DFT results

LiSbSe2 in R-3m by PBE (remark: without LO-TO splitting) → highest optical phonon frequency at Γ 232 cm-1